{"formula": "BeTiO3", "sg": "R3c", "xc": "r²SCAN, of the electrons alone, at long wavelengths", "refractive index": 2.346, "birefringence": 0.109}
{"formula": "WO3", "sg": "Pm-3m", "xc": "r²SCAN, of the electrons alone, at long wavelengths", "refractive index": 2.800, "birefringence": 0.000, "measured": "WO3 (P21/c): refractive index = 2.5 (single crystal, 298 K, mean of principal indices, modified Chaulnes method), size of the birefringence = 0.42 (single crystal, 298 K, maximum birefringence, modified Chaulnes method)"}
{"formula": "ScPO4·2H2O", "sg": "P21/c", "xc": "r²SCAN, of the electrons alone, at long wavelengths", "refractive index": 1.621, "birefringence": 0.038, "measured": "refractive index = 1.59 (kolbeckite, at 589 nm)"}
{"formula": "α-NaAlO2", "sg": "R-3m", "xc": "r²SCAN, of the electrons alone, at long wavelengths", "refractive index": 1.669, "birefringence": 0.057, "measured": "NaAlO2 (Pna21): refractive index = 1.566 (at 589 nm)"}